Q: What does r2SCAN with HSE06's shift give for amorphous Te$_{0.63}$Sb$_{0.19}$Si$_{0.18}$ (remark: a learned potential made the glass)?
A: The real part of the refractive index at 1550 nm is 3.681.

Task: estimate the r2SCAN+rVV10 result for amorphous Sc$_{0.5}$Ta$_{0.33}$Hf$_{0.17}$O$_x$ (remark: a learned potential made the glass).
Answer: density (d) 6.561 g/cm³, modulus of elasticity 124 GPa, avg. CN of cations 6.01, average bond distance 2.069 Å and formation energy -3.51 eV/atom

Q: What does r2SCAN+rVV10 give for amorphous aluminum zirconium hafnium oxynitride (Al$_{0.57}$Zr$_{0.22}$Hf$_{0.21}$O$_{0.686}$N$_{0.686}$) (remark: a learned potential made the glass)?
A: The density (d) is 5.548 g/cm³, the modulus of elasticity is 177 GPa, the avg. CN of cations is 5.01, the average bond distance is 2.008 Å and the formation energy is -2.40 eV/atom.

Task: estimate the r2SCAN with HSE06's shift result for amorphous Y$_{0.74}$Zr$_{0.26}$O$_x$ (remark: a learned potential made the glass).
Answer: calculated Tauc gap energy E$_T$ 5.34 eV and real part of the refractive index at 633 nm 2.037

Task: estimate the r2SCAN with HSE06's shift result for amorphous Zr$_{0.47}$Al$_{0.29}$Ta$_{0.24}$O$_x$ (remark: a learned potential made the glass).
Answer: calculated Tauc gap energy E$_T$ 4.95 eV and real part of the refractive index at 633 nm 2.062

Task: estimate the r2SCAN+rVV10 result for amorphous Sn$_{0.8}$Zr$_{0.14}$Zn$_{0.06}$O$_x$ (remark: a learned potential made the glass).
Answer: density (d) 6.364 g/cm³, modulus of elasticity 133 GPa, avg. CN of cations 5.95, average bond distance 2.080 Å and formation energy -2.01 eV/atom

Task: estimate the DFT (r2SCAN) result for amorphous Co45B34Fe21 (remark: a learned potential made the glass).
Answer: density (d) 7.630 g/cm³, average atomic coordination 11.9, average bond distance 2.343 Å and formation energy -0.0450 eV/atom

Task: estimate the r2SCAN+rVV10 result for amorphous SiCNH (atomic ratio Si:C:N:H = 33:11:28:28, 2.465 g/cm3) (remark: a learned potential made the glass).
Answer: modulus of elasticity 171 GPa, average bond distance 1.797 Å, formation energy -0.539 eV/atom and hydrostatic pressure 0.084 GPa

Task: estimate the r2SCAN with HSE06's shift result for amorphous Ti$_{0.59}$Hf$_{0.25}$Zr$_{0.1}$Al$_{0.06}$O$_x$ (remark: a learned potential made the glass).
Answer: calculated Tauc gap energy E$_T$ 4.09 eV and real part of the refractive index at 633 nm 2.310

Task: estimate the r2SCAN with HSE06's shift result for amorphous Si28Ge5Se46Te21 (remark: a learned potential made the glass; this method failed a lab check: Tauc gap, between like materials).
Answer: calculated Tauc gap energy E$_T$ 1.65 eV

Task: estimate the DFT (r2SCAN) result for amorphous Si92Zr8 oxynitride with 17% N (remark: a learned potential made the glass).
Answer: zero-frequency dielectric constant 5.36

Q: What does DFT (r2SCAN) give for amorphous Al76B24 oxide (remark: a learned potential made the glass)?
A: The zero-frequency dielectric constant is 6.91.

Task: estimate the r2SCAN+rVV10 result for amorphous B54Si30Ba16 oxide (remark: a learned potential made the glass).
Answer: density (d) 2.819 g/cm³, avg. CN of cations 4.08, average bond distance 1.883 Å and formation energy -2.80 eV/atom

Q: What does DFT (r2SCAN) give for amorphous indium zinc tin oxide (Zn/(In+Zn+Sn) = 0.28, Sn/(In+Zn+Sn) = 0.15) (remark: a learned potential made the glass)?
A: The zero-frequency dielectric constant is 15.5.

Task: estimate the DFT (r2SCAN) result for amorphous Si64Mg36 oxynitride with 29% N (remark: a learned potential made the glass).
Answer: zero-frequency dielectric constant 7.39

Task: estimate the a learned potential result for amorphous As18Si11Te45.4Se25.6.
Answer: mass per unit volume 4.665 g/cm³, atomic density (N) 29.65 atoms/nm³ and average coordination number Z 2.477

Task: estimate the r2SCAN with HSE06's shift result for amorphous B$_{0.53}$Si$_{0.26}$P$_{0.11}$Li$_{0.1}$O$_x$ (remark: a learned potential made the glass).
Answer: calculated Tauc gap energy E$_T$ 7.69 eV and real part of the refractive index at 633 nm 1.508

Task: estimate the DFT (r2SCAN) result for amorphous In56Ga44 oxide (remark: a learned potential made the glass).
Answer: zero-frequency dielectric constant 15.5

Task: estimate the DFT (r2SCAN) result for amorphous Sr$_{0.54}$Si$_{0.4}$Al$_{0.06}$O$_x$ (remark: a learned potential made the glass).
Answer: formation energy -3.181 eV/atom

Task: estimate the r2SCAN with HSE06's shift result for amorphous Zn42Ge29Ga16Hf13 oxide (remark: a learned potential made the glass).
Answer: real part of the refractive index at 633 nm 1.925

Q: What does DFT (r2SCAN) give for amorphous Al56Mg35B9 oxynitride with 8% N (remark: a learned potential made the glass)?
A: The zero-frequency dielectric constant is 8.20.

Task: estimate the DFT (r2SCAN) result for amorphous Se$_{0.86}$Ge$_{0.14}$ (remark: a learned potential made the glass).
Answer: zero-frequency dielectric constant 7.89

Task: estimate the r2SCAN with HSE06's shift result for amorphous Hf$_{0.58}$Al$_{0.29}$La$_{0.13}$O$_x$ (remark: a learned potential made the glass).
Answer: calculated Tauc gap energy E$_T$ 5.72 eV and real part of the refractive index at 633 nm 1.982

Q: What does r2SCAN with HSE06's shift give for amorphous Al48Ca30Si22 oxide (remark: a learned potential made the glass)?
A: The calculated Tauc gap energy E$_T$ is 5.90 eV and the real part of the refractive index at 633 nm is 1.648.

Task: estimate the r2SCAN+rVV10 result for amorphous Ta53Nb39Zr8 oxide (remark: a learned potential made the glass).
Answer: density (d) 5.941 g/cm³, modulus of elasticity 86.7 GPa, avg. CN of cations 5.73, average bond distance 1.976 Å and formation energy -2.99 eV/atom

Task: estimate the r2SCAN with HSE06's shift result for amorphous Si95Ca5 oxynitride with 66% N (remark: a learned potential made the glass).
Answer: calculated Tauc gap energy E$_T$ 4.65 eV and real part of the refractive index at 633 nm 1.882

Task: estimate the r2SCAN+rVV10 result for amorphous aluminum lanthanum oxynitride (Al$_{0.54}$La$_{0.46}$O$_{0.782}$N$_{0.479}$) (remark: a learned potential made the glass).
Answer: density (d) 4.982 g/cm³, modulus of elasticity 106 GPa, avg. CN of cations 5.18, average bond distance 2.241 Å and formation energy -2.64 eV/atom

Task: estimate the DFT (r2SCAN) result for amorphous La$_{0.33}$Ta$_{0.29}$Ti$_{0.2}$Ge$_{0.18}$O$_x$ (remark: a learned potential made the glass).
Answer: zero-frequency dielectric constant 19.1

Q: What does r2SCAN with HSE06's shift give for amorphous Hf30Zr30Ta28Si12 oxide (remark: a learned potential made the glass)?
A: The calculated Tauc gap energy E$_T$ is 4.97 eV and the real part of the refractive index at 633 nm is 2.050.

Q: What does r2SCAN+rVV10 give for amorphous Ge15As10Te46Se29 (remark: a learned potential made the glass)?
A: The density (d) is 4.986 g/cm³, the modulus of elasticity is 17.2 GPa, the average atomic coordination is 2.45, the average bond distance is 2.567 Å and the formation energy is -0.0125 eV/atom.

Q: What does r2SCAN with HSE06's shift give for amorphous Si$_{0.6}$B$_{0.4}$O$_x$ (remark: a learned potential made the glass)?
A: The calculated Tauc gap energy E$_T$ is 8.31 eV and the real part of the refractive index at 633 nm is 1.466.

Q: What does DFT (r2SCAN) give for amorphous Si39Al32B29 oxide (remark: a learned potential made the glass)?
A: The zero-frequency dielectric constant is 4.84.